Simulation summary

amorphous-phase InGaZnO4, O atom (bonded to 1 In, 1 Ga and 2 Zn at 1.87 to 2.15 Å), quenched sample no. 3, free of defects; r2SCAN with semicore states (remark: such values missed their lab check; a learned potential made the glass); ¹⁷O QCC (C_Q): -1.56 MHz